Calculated properties

ωB97M-V//r²SCAN+rVV10 predicts that the ligand transfer F* + AlCl(CH3)2 → Cl* + AlF(CH3)2, which hands Cl to a top In atom (originally bonded to 6 F; already with 2 Cl in place of as many F) on InF3(01-12) (1.17 nm² slab cell) (remark: r2SCAN+rVV10 missed its lab check on barriers; no saddle was found; the ligand ends on another atom) has an intrinsic barrier from the adsorbed state of 2.06 eV. r2SCAN gives the Ti_Hf–Al_Hf pair in ordered Hf0.5Zr0.5O2 (space group Pc, No. 7) (alloy with ordered site occupancies, energetically preferred defect structure taken separately for each charge) (remark: not checked against measurements) an algebraically smallest eigenvalue of Pij, the elastic dipole tensor, in the -1 charge state with EF at the valence-band edge (positive if the crystal expands) of -12.8 eV, an intermediate principal component of the defect elastic dipole in charge state -1, Fermi energy at the valence-band maximum, positive for a defect that expands the host of -9.3 eV and a largest elastic dipole eigenvalue at charge -1, Fermi energy at the valence-band maximum (positive if the lattice expands) of 2.4 eV. r2SCAN gives the F_O–B_Si pair in hafnon (hafnium(IV) silicate) (charge 0, atom: Hf with 7 O at 2.09 to 2.30 Å and 1 F at 2.21 Å, 2.2 Å from the defect) a ground-state Bader charge of Hf of 2.77 e and a Hf Bader charge variation ΔQ with respect to the perfect lattice of 0.03 e. ωB97M-V/SMD//B3LYP-D4 gives the aqueous cleavage of the Ti-O bond of Ti(OH)3-OTi(OH)3 (a cluster model of TiO2) by NH2OH (by its O) (3 further explicit waters, etchant at 1 mol/L, a path on which the metal first binds the new group) (remark: this method missed its lab check; the metal has fewer neighbors than in many solids, so may react far more easily than its film; the metal may hold too few waters; ωB97M-V's barriers on metals are below measured ones; forms with a further bridge, which can be much lower, were left out) a gas-phase electronic energy component of the Gibbs free energy of activation at 25 °C of 119.6 kJ/mol, an implicit solvation term in ΔG‡ (25 °C) of -82.9 kJ/mol, a ZPE contribution to ΔG‡ at 25 °C of 3.5 kJ/mol, a thermal enthalpy contribution to ΔG‡ at 25 °C of -1.9 kJ/mol and a −TΔS‡ at 25 °C of 2.3 kJ/mol. r²SCAN-D4/SMD//B3LYP-D4 gives the aqueous cleavage of the In-O bond of In(OH)2(H2O)-OSn(OH)3 (a cluster model of an oxide of In, Ga, Zn or Sn, such as IGZO or ITO) by water (neat H₂O, hydrolytic route, 3 added explicit H₂O) (remark: this method missed its lab check; the change with temperature is unreliable; the metal has fewer neighbors than in many solids, so may react far more easily than its film; the metal may hold too few waters; ωB97M-V's barriers on metals are below measured ones; forms with a further bridge, which can be much lower, were left out) a decadic logarithm of the Eyring–Polanyi rate per bond in s⁻¹ at 80 °C in neat water of 5.9 and a decadic logarithm of the Eyring–Polanyi rate per bond in s⁻¹ at 160 °C in neat water of 7.0. HSE06 ΔSCF predicts that a C atom (bonded to 3 Si at 1.79 to 1.80 Å; 1.7 Å from the defect's centre; 0.4 Å into the 4H-SiC from the interface) at interstitial H (charge -1; 1.2 Å into the amorphous SiO2 from the interface) in a stack of SiO2 on 4H-SiC(1-100) (remark: atoms' shifts narrowly missed their lab check; one small model of the interface; its carriers may lie in a trap of the stack's own; the H stays a proton, with its electrons on the stack's own atoms) has a C 1s CLS vs. the mean BE inside defect-free 4H-SiC of -2.10 eV. HISS predicts that the V_O–Si_Hf pair in monoclinic hafnium(IV) oxide (space group P2_1/c, No. 14) (3-fold Hf-coordinated O site, mean distance 2.08 Å, total magnetic moment 1 μB for q = +1 and 0 μB for q = 0, metastable configuration for q = +1) (remark: one charge is never the lowest (negative U); such values missed their lab check) has an Eem for electron capture at q = +1 (vertical, if radiative) of 0.88 eV and a vertical excitation energy from the defect level to the CBM, initial charge state 0 of 4.13 eV. r²SCAN+rVV10//rev-vdW-DF2 predicts that the reaction cod* + O* → cyclo[CH2CH2CHCHCH2CHCHCH]* + OH* on Ir(100) (cod: 1,5-cyclooctadiene) (remark: not checked against measurements) has a ΔE of reaction with adsorbates at infinite separation of -0.88 eV. rev-vdW-DF2 gives outward diffusion of N at the Si/Ti-terminated C54-TiSi2(131) surface (axes a < b < c, the most weakly bound atom of an adsorbed layer of 9.5 N atoms/nm² (7 per cell), with the others left on the surface, from its most stable site up to 2.15 Å deep to that on the surface) (remark: not checked against measurements; the layer reconstructs the surface, and other reconstructions may be lower; a lower route may have been missed) an overall energy barrier without zero-point correction of 2.03 eV, a ZPE correction to the activation energy of -0.03 eV and a pre-exponential factor at 300 °C of 8.2e+12 s⁻¹. r2SCAN gives an excess La atom in non-crystalline La2Si2O7 (net charge +1, Fermi energy at midgap, cell average over ground-state sites) (remark: not checked against measurements; a learned potential made the glass) a solution energy relative to bulk La of -2.19 eV and a solution energy relative to a free La atom of -6.11 eV. r²SCAN+rVV10 gives the reaction Si-C + HBr → Si-Br + H-C of one molecule with one Si-C bond in organosilicate glass (SiCOH) with CH2 as a quarter of its bridges (modelled as Si32C16O48H32) (at one 1.87 Å bond picked for a low transition state, with the attacked Si bonded to 2 O and 2 C, and the leaving C to 2 H and 2 Si at angles of 109°, 110° and 111° to the bond) (remark: barely checked against measurements; the glass is a bond-switching model; probably about 0.2 eV too low, to judge by coupled cluster on molecules; the highest of 2 saddles) an energy of the activated complex relative to the free gas and the bare glass of 0.88 eV and an ETS − E(lowest state of the molecule beside the bond) of 1.39 eV. HSE06 gives Si on C's site next to interstitial C in 4H-SiC (space group P63mc) (4H polytype, charge +1, spin 1/2, on the quasi-cubic site of C, about Cs symmetry, nucleus: Si with 4 C at 1.80 to 1.89 Å, 1.8 Å from the atom with the most spin) (remark: this charge is never the stable one; the isotropic part lacks core polarization) a ²⁹Si A-tensor principal component of least magnitude of 23.4 MHz, a middle principal silicon-29 HFC value by magnitude of 23.8 MHz and a ²⁹Si principal hyperfine coupling constant of largest magnitude of 26.0 MHz. HSE06 gives the Tc_Si defect in β-trisilicon tetranitride (charge -2, spin 1/2, about C1 symmetry, nucleus: N with 2 Si at 1.64 to 1.65 Å and 1 Tc at 1.96 Å, 1.96 Å from the atom with the most spin) an a_iso(¹⁴N) of 4.71 MHz, an axial part b of the ¹⁴N hyperfine interaction (A∥ = a_iso + 2b) of 2.64 MHz, a CQ(¹⁴N) of 0.89 MHz, an asymmetry parameter of the electric-field-gradient (EFG) tensor of 0.64, a N↑ − N↓ in the atom's Voronoi cell of 0.051 electrons and a s-projected spin magnetization within the atom's PAW sphere of 0.002 electrons. r²SCAN+rVV10 predicts that the band of the Hf-O stretch of OH bonded to Hf and O (mixed with the skeletal bend at O bonded to Hf and O; one mode per cell) at the reacting site after the step O-HfCl3* + H2O2 → O-HfCl2(OOH)* + HCl (earlier: HfCl4 binds at O-H and loses Cl as HCl) on α-cristobalite SiO2(101) with 4.9 single silanols per nm² (1.6 nm² cell) (remark: the product may have lower forms) has an average interatomic distance in the bonds that stretch of 2.252 Å and a Cartesian spring constant between the bonded atoms along the internuclear axis of 4.6 eV/Å². r2SCAN predicts that an O atom (bonded to 2 In and 1 Ga; 2.74 Å from the defect) at an O vacancy holding two H (charge 0; as two H on metals; the missing O was bonded to 1 In and 2 Ga; nearest metals Ga at 1.6 Å, Ga at 2.1 Å, In at 2.4 Å, Ga at 3.2 Å and Ga at 3.6 Å) in non-crystalline In-Ga oxide of metal composition In:Ga = 1:5 (remark: such values missed their lab check; a learned potential made the glass) has a ¹⁷O quadrupolar coupling constant C_Q of 4.42 MHz and an EFG tensor asymmetry of 0.36. LC-ωPBE-D3(BJ)/SMD//B3LYP-D4 gives water attack that cleaves the Ti–N bond of the oxidized titanium nitride surface model TiF3-NH2 in an aqueous medium (neat H₂O, hydrolytic route, 3 added explicit H₂O) (remark: this method missed its lab check; includes the metal's uptake of water; the metal may hold too few waters) a ΔG(separated reactants → reactant complex) at 25 °C of -102.7 kJ/mol, a relative Gibbs free energy of the Ti–N cleavage TS at 25 °C (separated reactants = 0) of -52.9 kJ/mol and a Gibbs energy ΔG of the post-reactive complex relative to the reactants at infinite separation (25 °C) of -107.2 kJ/mol. r²SCAN+rVV10 gives an unsupported w-ZnO(0001) film (P6_3mc, 7 cation layers) (2×2 cell, with 2 × (OH⁻ added on the positive face and H⁺ added on the negative face), doped with 1 In for Zn and 1 N for O per 36 Å² cell, dopants in the outermost cation layer at the polarization's negative face) (remark: not checked against measurements) an average bond-vector distortion on doping, cation layer 1 counted from the P⁺ face of 0.00 Å, an average bond-vector distortion on doping, cation layer 2 counted from the P⁺ face of 0.00 Å, an average bond-vector distortion on doping, cation layer 3 counted from the P⁺ face of 0.00 Å, an average bond-vector distortion on doping, cation layer 4 counted from the P⁺ face of 0.00 Å, an average bond-vector distortion on doping, cation layer 5 counted from the P⁺ face of 0.01 Å and an average bond-vector distortion on doping, cation layer 6 counted from the P⁺ face of 0.02 Å. rev-vdW-DF2 gives solid Pt(C8H8F6NO2)2 (C8H8F6NO2 has SMILES COCCN=C(C=C([O-])C(F)(F)F)C(F)(F)F) (molecular crystal, SG P-1, 2 f.u./primitive cell, hypothetical packing from the Pd analog, disordered structure modeled as ordered) (remark: this method missed its lab check on differences between like compounds) a zero-point energy change on sublimation of -4.5 kJ/mol. r²SCAN+rVV10 predicts that the etch step H2O2(g) → H2O (near the surface, with no covalent bond to it) + O (on the site's neighbour Si and a further Si), with the surface's Si-Si parted (the first reaction of H2O2 near the Si-Si back bond of (*Si)2(*SiH)SiH; biaxially strained by -2%) on Si(100)-(2×1), with one H on each dimer atom (1.14 nm² cell) (remark: this method missed its lab check on barriers; another bond may react more easily) has a ΔE‡ relative to the adsorbed reactants of 0.79 eV, an E(TS) − E(separated reactants) of 0.52 eV and an overall activation energy (maximum energy increase from any state to any subsequent state) of 0.79 eV. r²SCAN+rVV10 gives a Sn atom (in C6H18N3Sn; bonded to 3 N) of the adsorbed product of the step Sn(NMe2)4 → Sn(NMe2)3* + NMe2* on bare (100) face of TiN (adsorbed at an areal density of 0.86/nm²) (remark: the product may have lower forms) a shortest Sn-N bond distance of 2.21 Å, a longest Sn–N bond of 2.29 Å and a z − z(top heavy atom of the adsorbate-free surface) of 3.3 Å. r²SCAN+rVV10 predicts that a 3-atom Co cluster on bare bixbyite In2O3(111) (lowest form found, including any reaction with the surface) (remark: it reacts with the surface, and a lower structure may well be missing; its magnetic state differs between methods) has a d_min(Co-Co) in the cluster of 2.35 Å, a d_min(O_surf) of 1.80 Å, a cluster charge by Bader (QTAIM) partitioning of 2.13 e, a Hirshfeld net spin population N↑ − N↓ of the cluster of 5.6 μB and an adhesion energy from a single-point free-cluster reference at the supported geometry (positive if bound) of 7.34 eV. r²SCAN on r²SCAN+rVV10 geometries predicts that an N atom (bonded to 2 C and Hf) of intact adsorbed Hf(NEtMe)4 on bare W(110) (coverage 0.67 per nm²) (remark: the hole is probably overscreened in this small cell; a charge-transfer final state, so the main line may lie higher) has a net Bader charge of the core-ionized nitrogen atom, core-hole charge included of -1.19 e and an adsorbate Bader electron gain in the core-hole state (overstates charge transfer) of 0.67. G0W0@ωB97X-D3(BJ)//ωB97X-D3(BJ) gives gaseous CoCp(CO)(NMe3) (name: carbonyl(cyclopentadienyl)(trimethylamine)cobalt) (remark: not checked against measurements; a ground state's spin is unsure) a binding energy of the occupied level numbered 25 from the HOMO, degenerate sets counted once of 16.7 eV, a binding energy of the occupied level numbered 26 from the HOMO, degenerate sets counted once of 17.0 eV, a binding energy of the occupied level numbered 27 from the HOMO, degenerate sets counted once of 17.3 eV, a binding energy of the occupied level numbered 28 from the HOMO, degenerate sets counted once of 18.2 eV, a binding energy of the occupied level numbered 29 from the HOMO, degenerate sets counted once of 20.4 eV and a binding energy of the occupied level numbered 30 from the HOMO, degenerate sets counted once of 21.7 eV. r²SCAN + harmonic transition-state theory predicts that bromine interstitial migration in dinickel silicide (space group Pnma, No. 62) (in its stable configuration Br displaces Si and occupies its site, along [001], where diffusion is fastest, Br2 pressure of 1 bar, dilute limit assumed, compound formation neglected) (remark: not checked against measurements; the whole cell distorts with the interstitial, so it may depend much on the cell's size; the small cell strains the interstitial, raising its energy; the small cell strains the saddle, raising its energy; the whole cell distorts at a saddle, so it may depend much on the cell's size; one saddle of the network is mostly a move of host atoms, with an assumed prefactor; an unconverged hop may be higher; a lower path may have been missed) has a common logarithm of the permeability coefficient in atoms per metre per second at 100 °C of -97.7, a common logarithm of the permeability coefficient in atoms per metre per second at 400 °C of -46.4 and a common logarithm of the permeability coefficient in atoms per metre per second at 800 °C of -22.6.